First-principles data

[TASK] Nb5Bi (space group C2/m, monoclinic), Sb replacing Bi, sublattice concentration 1/4: DOS within ~0.4 eV of EF = 0.691 states/eV per atom
[HSE] Sn2GeTe4 (space group P-1, triclinic), neutral Te vacancy (5-fold site), cell size N_atoms = 35: DOS within ~0.4 eV of EF = 0.327 states/eV per atom
[TM] V2Ta3Nb2C7 (space group R3m, rhombohedral), O replacing C (site 3 of 7), O doping level: 4.76%: DOS within ~0.4 eV of EF = 0.381 states/eV per atom
[HSE] SrCa8Mg4 (space group I4/mmm): DOS within ~0.4 eV of EF = 0.792 states/eV per atom
[GGA-PBEsol] BaIrO5 (space group P-1, triclinic): DOS within ~0.4 eV of EF = 0.577 states/eV per atom, Voigt–Reuss–Hill shear modulus = 27.50 GPa, Hill-averaged Young's modulus = 71.47 GPa, νH = 0.299, vL (polycrystal) = 3.652 km/s, transverse acoustic velocity vT in polycrystalline form = 1.954 km/s
[r²SCAN] Hf5Si4 (space group P4_12_12, tetragonal), Ta replacing Hf (6-fold site), sublattice concentration 1/20: DOS within ~0.4 eV of EF = 0.449 states/eV per atom
[rev-vdW-DF2] Hf2Ta3Nb2C7 (space group I4mm, tetragonal): DOS within ~0.4 eV of EF = 0.301 states/eV per atom
[r²SCAN] Ca4Rh3H12 (space group Im-3m): DOS within ~0.4 eV of EF = 0.136 states/eV per atom
[r²SCAN] Cu4SnSb (space group F-43m, cubic), neutral Sn on the Sb site, cell size N_atoms = 24: DOS within ~0.4 eV of EF = 0.307 states/eV per atom
[GGA-PBEsol] Pd9AgSn2 (space group P4/mmm, tetragonal), Co replacing Pd (site 2 of 4), sublattice concentration 1/18: DOS within ~0.4 eV of EF = 0.818 states/eV per atom, spin polarisation of the electronic states near the Fermi level = -17.86 %, net spin magnetisation per cell = 2.369 μB, largest atomic spin magnetic moment = 1.695 μB
[HSE] Sr9CaSi6 (space group C2/m, monoclinic), neutral native Si interstitial, cell size N_atoms = 32: DOS within ~0.4 eV of EF = 0.380 states/eV per atom
[r²SCAN] HfZrPt2Pd4 (space group P4/mmm, tetragonal): DOS within ~0.4 eV of EF = 0.411 states/eV per atom, ΔE_mix vs. P4/mmm HfPtPd2 and P4/mmm ZrPtPd2 = 1.369 meV per atom
[GGA-PBEsol] K3Na3Nb8P5O35 (space group R32, rhombohedral), F replacing O (site 6 of 7), sublattice concentration 1/35: DOS within ~0.4 eV of EF = 0.171 states/eV per atom
[r²SCAN] NiB (space group Cmcm), As substituting for Ni, 1 in 12: DOS within ~0.4 eV of EF = 0.391 states/eV per atom
[WC] Ag2HgGeS2Te2 (space group Fmm2, orthorhombic), Br replacing Te, sublattice concentration 1/8: DOS within ~0.4 eV of EF = 0.174 states/eV per atom
[HISS] Ti6NbMoC4 (space group R3m), neutral Nb-on-Ti antisite (site 2 of 2), 24-atom cell: DOS within ~0.4 eV of EF = 0.466 states/eV per atom
[v2-sregTM] SrLaIr (space group P21/m), Au substituting for Ir, 1 in 8: DOS within ~0.4 eV of EF = 0.644 states/eV per atom
[r2SCAN+SOC] Ta5NbMo6 (space group Immm), neutral B interstitial, 24-atom cell: DOS within ~0.4 eV of EF = 0.622 states/eV per atom
[SG4] In3Se4 (space group R-3m, rhombohedral): DOS within ~0.4 eV of EF = 0.182 states/eV per atom
[GGA-PBEsol] Nb4B2SnAs (space group P-6m2, hexagonal), Ta replacing Nb (site 1 of 2), sublattice concentration 1/16: DOS within ~0.4 eV of EF = 0.350 states/eV per atom
[HSE] Ni3C (space group R-3c): DOS within ~0.4 eV of EF = 0.358 states/eV per atom
[r²SCAN] NbNi2 (space group P63/mmc), neutral Nb-on-Ni antisite (site 1 of 2), 36-atom cell: DOS within ~0.4 eV of EF = 1.208 states/eV per atom
[GGA-PBEsol] MgScCo4B4 (space group P4/mmm, tetragonal), neutral B vacancy (site 1 of 2), cell size N_atoms = 40 (remark: doubtful: the average over energy may be far from the value at the Fermi level itself, and can even change the other way): DOS within ~0.4 eV of EF = 0.486 states/eV per atom
[GGA-PBEsol] Ta4SnC2As (space group P-6m2, hexagonal), neutral C vacancy, cell size N_atoms = 32: DOS within ~0.4 eV of EF = 0.393 states/eV per atom